Simulation summary

When Ba2SnTiO6 (space group Fm-3m) is calculated with PBEsol, the lattice constant a is 8.117 Å, the density is 6.673 g/cm³, the mean distance to the nearest neighbour is 2.166 Å, the shortest distance from Sn to its first shell of neighbours is 2.082 Å and the longest distance from Sn to its first shell of neighbours is 2.082 Å.
When monoclinic Gd2W3Si4 (space group No. 14) is calculated with PBE+U, the lattice constant a is 6.871 Å, the lattice constant b is 6.949 Å, the lattice constant c is 6.822 Å and the β of the conventional cell is 109.0 °.
We ran PBE on monoclinic ordered HgS0.25Se0.25Te0.5 (space group No. 6) (pressure: 1.5 GPa) and found that its lattice constant a is 6.296 Å, its lattice constant b is 4.471 Å, its lattice constant c is 8.961 Å, its density is 7.693 g/cm³, its mean distance to the nearest neighbour is 2.670 Å and its mean distance from the Hg site to its 4 nearest neighbours is 2.741 Å.
When Tb7Cr4B9 (space group C2/m) is calculated with PBE, the lattice constant a is 12.30 Å, the lattice constant b is 5.204 Å, the lattice constant c is 12.06 Å and the β of the conventional cell is 115.1 °.
We ran PBE on rhombohedral HfNb2VC4 (space group No. 160) ((0001) in-plane biaxial strain of -0.5%) and found that its lattice constant a is 3.135 Å, its lattice constant c is 30.81 Å, its density is 8.800 g/cm³, its mean distance to the nearest neighbour is 2.201 Å, its shortest distance from Nb to its first shell of neighbours is 2.222 Å and its longest distance from Nb to its first shell of neighbours is 2.237 Å.
When rhombohedral Ru4Mn3 (space group No. 146) (pressure: 10 GPa) is calculated with PBE, the lattice constant a is 6.880 Å, the lattice constant c is 6.344 Å, the density is 10.90 g/cm³, the mean distance to the nearest neighbour is 2.543 Å and the mean distance from the Mn site to its 12 nearest neighbours is 2.590 Å.
When monoclinic CoNiSi4 (space group No. 12) ((010) in-plane biaxial strain of -3%) is calculated with PBE, the lattice constant a is 12.24 Å, the lattice constant b is 3.890 Å, the lattice constant c is 6.398 Å, the density is 5.094 g/cm³, the mean distance to the nearest neighbour is 2.269 Å and the shortest distance from Si to its first shell of neighbours is 2.250 Å.
We ran PBE on Pb2CdAs2 (space group Cmc21) and found that its lattice constant a is 4.442 Å, its lattice constant b is 16.52 Å, its lattice constant c is 7.789 Å, its density is 7.862 g/cm³, its mean distance to the nearest neighbour is 2.853 Å and its shortest distance from Pb to its first shell of neighbours is 2.983 Å.